Task: estimate the r2SCAN result for LaFe2Ga2C [P4/mmm].
Answer: largest magnetic moment from the spin density integrated over an atomic sphere 2.11 μ_B and energy difference E_non-AM − E_AM between the most stable non-altermagnetic and altermagnetic orders -69 meV per magnetic atom

Q: What does r2SCAN give for Ni8Fe3 [C2/m, no. 12]?
A: The C46 is -6.9 GPa.

Task: estimate the r2SCAN+U result for MnAg3F6 [P21/c, no. 14].
Answer: N_V (300 K) 4.3e+19 cm^-3, spacing between the uppermost valence band and the next one of like spin 0.09 eV and energy spacing ΔE between the α- and β-spin valence-band tops 0.51 eV

Task: estimate the r2SCAN result for Zr8MoSn2 [Immm].
Answer: number of 4d electrons per zirconium atom in filled states 3.1, mean energy of the filled zirconium 4d states measured from the Fermi level -1.47 eV, number of 4d electrons per molybdenum atom in filled states 5.4, mean energy of the filled molybdenum 4d states measured from the Fermi level -1.84 eV, number of 5s electrons per tin atom in filled states 1.3 and mean energy of the filled tin 5s states measured from the Fermi level -8.05 eV

Q: What does r2SCAN give for CaAg(SO4)2 [P-1]?
A: The C45 is -0.2 GPa, the C46 is -2.9 GPa and the C56 is -6.4 GPa.

Q: What does r2SCAN give for IrCo4 [I4/m, no. 87]?
A: The real part of the dielectric function at 633 nm is -6.1 and the ε_2 at 633 nm is 26.

Task: estimate the r2SCAN shifted to the HSE06 gap result for HoScS3 [Pnma].
Answer: refractive index n_a at 589 nm 2.84, real part of the refractive index for E ∥ b at 589 nm 2.75 and refractive index along the c axis at 589 nm 2.76

Task: estimate the r2SCAN result for Cd3(PO4)2 [P21/c].
Answer: electric field gradient V_zz at P -0.70 ×10²¹ V/m² and electric field gradient asymmetry η at the phosphorus nucleus 0.54

Task: estimate the r2SCAN+rVV10 result for KH2SI [Pmma, no. 51].
Answer: number of 3p electrons per potassium atom in filled states 6.0, mean energy of the filled potassium 3p states measured from the valence band edge -12.33 eV, number of 1s electrons per hydrogen atom in filled states 0.6, mean energy of the filled hydrogen 1s states measured from the valence band edge -5.04 eV, number of 3p electrons per sulfur atom in filled states 4.5 and number of 5p electrons per iodine atom in filled states 5.7

Q: What does r2SCAN give for Mg3As2 [Ia-3]?
A: The C11 is 85.3 GPa, the C12 is 39.1 GPa and the C44 is 37.4 GPa.

Task: estimate the r2SCAN+U result for V3O2F6 [P-1, no. 2].
Answer: m_e* along b 0.86 m0

Q: What does r2SCAN give for Al5AuFe4 [P4/mmm, no. 123]?
A: The nearest-neighbour Fe–Al distance is 2.49 Å and the nearest-neighbour Au–Al distance is 2.75 Å.

Q: What does r2SCAN+rVV10 give for TaRbOBr2Cl2 [C2, no. 5]?
A: The electric field gradient V_zz at Br is 20.4 ×10²¹ V/m², the electric field gradient asymmetry η at the bromine nucleus is 0.40, the Br quadrupolar coupling magnitude is 153 MHz, the position of the highest-frequency peak in the bromine NQR spectrum is 78.2 MHz, the electric field gradient V_zz at Cl is 9.25 ×10²¹ V/m² and the electric field gradient asymmetry η at the chlorine nucleus is 0.36.

Task: estimate the r2SCAN result for HfZrNi4In2 [P-6m2].
Answer: electric field gradient V_zz at Hf -13.6 ×10²¹ V/m², electric field gradient asymmetry η at the hafnium nucleus 0.00, Hf quadrupolar coupling magnitude 1108 MHz, position of the highest-frequency peak in the hafnium NQR spectrum 237 MHz, electric field gradient V_zz at Zr -5.17 ×10²¹ V/m² and electric field gradient asymmetry η at the zirconium nucleus 0.00

Q: What does r2SCAN give for Co2TiZrSb2 [Pm, no. 6]?
A: The formation energy from the elements is -0.70 eV atom⁻¹.

Task: estimate the r2SCAN+rVV10 result for C14H18BrNO3 [P-1].
Answer: E(VB) − E(VB−1) 0.06 eV